When gaseous GeBr2I2 (name: dibromodiiodogermane) is calculated with ωB97M-V//ωB97X-D3(BJ) (remark: not checked against measurements), the adiabatic IP is 9.41 eV and the adiabatic electron affinity EA_ad is 2.53 eV.
When Si-terminated B20 CoSi(201) with a flat, clean surface (cut with its top layer 0.37 Å above the next (Si) layer, primitive surface cell) is calculated with r2SCAN (remark: not checked against measurements; leaves out conduction by topological surface states; a lower electronic state was found but not used), the fraction of electron reflection that is interband is 0.33.